First-principles data

At the DFT (r2SCAN) level, tetragonal cesium beryllium phosphide CsBe$_4$P$_3$ in P4/mmm shows a directional harmonic mean hole mass ⟨1/m$_h$*⟩⁻¹ of 0.331 m_e.